adsorbate-free W(110), O atom (bonded to 3 W of the surface) of the adsorbed product of the step OH* → O* + H* (earlier: OH is adsorbed alone), coverage 0.88 per nm² by PBEsol ΔSCF on r2SCAN+rVV10 geometries (remark: not checked against measurements; the product may have lower forms) -> core-level O 1s binding-energy shift (relative to O bonded to 2 H in gaseous H2O, after adding the adsorbate-free surface's work function) -4.23 eV
HfO4Zr (Pc, #7), lanthanum at the zirconium position neighboring lanthanum at the hafnium position, polar orthorhombic phase, Hf and Zr in alternate (001) planes, charge 0, atom: O with 1 Hf at 2.06 Å, 1 Zr at 2.06 Å and 2 La at 2.42 to 2.43 Å, 2.4 Å from the defect by HSE06 ΔSCF on r2SCAN geometries (remark: such values missed their lab check) -> core-level O 1s binding-energy shift (relative to the same site in the perfect crystal) -0.49 eV, core-level O 1s binding-energy shift (relative to the mean over O's sites in the perfect crystal) -0.25 eV
hydroxylated (0001) surface of hexagonal La2O3 with 10.0 OH groups per nm², surface O atom (bonded to 3 La, and to Al of the adsorbate; 0.7 Å below the adsorbate-free surface's top heavy atom) beside the adsorbed product of the step O-H* + AlMe2Cl → O-AlMeCl* + CH4, coverage 0.83 per nm² by HSE06 ΔSCF on r2SCAN+rVV10 geometries (remark: its lab check passed, but had no case like this; one of several forms of this termination; the surface is metastable, as it has a lower form; the substrate's O line converged slowly; the product may have lower forms; a little less sure, as it converged slowly) -> core-level O 1s binding-energy shift (relative to the substrate's own line) 0.86 eV
tetragonal O3SrTi, tantalum at the titanium position, charge +1, atom: O with 1 Ta at 1.97 Å, 1 Ti at 2.00 Å and 4 Sr at 2.67 to 2.94 Å, 2.0 Å from the defect by HSE06 ΔSCF on r2SCAN geometries (remark: such values missed their lab check) -> core-level O 1s binding-energy shift (relative to the same site in the perfect crystal) 0.40 eV, core-level O 1s binding-energy shift (relative to the mean over O's sites in the perfect crystal) 0.40 eV
amorphous In-Zn-O with In:Zn = 2:1, O atom (of a hydroxyl; neighbours In at 2.14 Å (which has 5 O), In at 2.24 Å (6 O); H at 0.992 Å; 0.99 Å from the defect) at two interstitial H from a split H2 (charge 0; as one H on metal and a hydroxyl; the metals nearest to either H are Zn at 1.6 Å, Zn at 1.7 Å, In at 2.6 Å, Zn at 2.6 Å and In at 2.6 Å) by r2SCAN ΔSCF (remark: a learned potential made the glass) -> core-level O 1s binding-energy shift (relative to its element's mean in the defect-free film) 1.17 eV
α-cristobalite SiO2(101) with 4.9 single silanols per nm², O atom (in C2H7O3Si; bonded to H and O; accepting an H bond from O, donating an H bond to O) of the adsorbed product of the step O-SiHMe2* + O3 → O-SiMe2(OOOH)* (earlier: SiH2Me2 binds at O-H and loses H as H2), coverage 0.61 per nm² by r2SCAN ΔSCF on r2SCAN+rVV10 geometries (remark: not checked against measurements; the product may have lower forms; less sure, as electrons probably drifted into a level that the hole pulls down) -> core-level O 1s binding-energy shift (relative to O bonded to O in gaseous O3) -2.40 eV, final-state (screening) part of the O 1s shift (relative to O bonded to O in gaseous O3) -1.30 eV
a-HfO2/ML-MoS2, O atom (bonded to 4 Hf at 2.06 to 2.44 Å; 4.2 Å from the defect's centre; 4.0 Å into the amorphous HfO2 from the other interface) at an O vacancy (charge +2; 6.1 Å into the amorphous HfO2 from the interface) in a stack by PBEsol ΔSCF on HSE06+D3(BJ) geometries (remark: atoms' shifts narrowly missed their lab check; one small model of the interface; includes a wider rearrangement of the stack) -> core-level O 1s binding-energy shift (relative to the same atom without the defect) 0.81 eV, initial-state part of the O 1s shift (relative to the same atom without the defect) 0.89 eV, final-state (screening) part of the O 1s shift (relative to the same atom without the defect) -0.08 eV
bare Si0.5Ge0.5(100) in the p(2×2) buckled-dimer reconstruction, O atom (in C4H10AlO; bonded to C and Al, and to Si of the surface) of reacted AlMe2(OiPr) (split into C4H10AlO (on Ge and Si) and CH3 (on Si)), coverage 0.82 per nm² by PBEsol ΔSCF on r2SCAN+rVV10 geometries (remark: not checked against measurements; one random arrangement of the alloy; other products may be lower) -> core-level O 1s binding-energy shift (relative to O bonded to C and Al in gaseous AlMe2(OiPr)) 1.10 eV
a-ZrO2/a-Al2O3 stack, O atom (bonded to 3 Zr at 1.99 to 2.12 Å; 2.6 Å from the defect's centre; 1.5 Å into the amorphous ZrO2 from the interface) at an O vacancy (charge +2; 1.9 Å into the amorphous ZrO2 from the interface) in a stack by r2SCAN ΔSCF on HSE06 geometries (remark: atoms' shifts narrowly missed their lab check; one small model of the interface; includes a wider rearrangement of the stack; atoms move off their sites; the defect has rebonded away from its first site) -> core-level O 1s binding-energy shift (relative to the same atom without the defect) 0.33 eV
amorphous Al2O3 on amorphous InGa3Zn2O8, O atom (bonded to 1 Ga at 1.82 Å, 1 Zn at 1.98 Å and 1 In at 2.08 Å; 1.6 Å from the defect's centre; 3.0 Å into the amorphous InGa3Zn2O8 from the interface) at interstitial H (charge +1; 1.6 Å into the amorphous InGa3Zn2O8 from the interface) in a stack by r2SCAN ΔSCF on HSE06 geometries (remark: atoms' shifts narrowly missed their lab check; one small model of the interface) -> core-level O 1s binding-energy shift (relative to the mean line inside the amorphous InGa3Zn2O8 without the defect) 0.39 eV
SiO2-covered Si(001) (model #4), O atom (bonded to 2 Si at 1.61 to 1.62 Å with an angle of 138°; 2.0 Å from the defect's centre; 3.5 Å into the amorphous SiO2 from the interface) at a Si dangling bond (backed by three O) with added F (charge 0; 2.6 Å into the amorphous SiO2 from the interface) in a stack by PBEsol ΔSCF on HSE06 geometries (remark: atoms' shifts narrowly missed their lab check; one small model of the interface) -> core-level O 1s binding-energy shift (relative to the same atom without the defect) 0.30 eV, initial-state part of the O 1s shift (relative to the same atom without the defect) 0.19 eV, final-state (screening) part of the O 1s shift (relative to the same atom without the defect) 0.11 eV
amorphous In-Zn-O with In:Zn = 5:1, O atom (neighbours In at 2.13 Å (which has 5 O), In at 2.16 Å (5 O), In at 2.20 Å (6 O), In at 2.42 Å (6 O); 3.38 Å from the defect) at an O vacancy holding two H (charge 0; as two H on metals; the missing O was bonded to 2 In and 1 Zn; nearest metals Zn at 2.0 Å, In at 2.2 Å, In at 2.5 Å, Zn at 2.7 Å and In at 3.5 Å) by HSE06 ΔSCF on r2SCAN geometries (remark: not checked against measurements; a learned potential made the glass; includes a lasting rearrangement of the glass) -> core-level O 1s binding-energy shift (relative to its element's mean in the defect-free film) -0.10 eV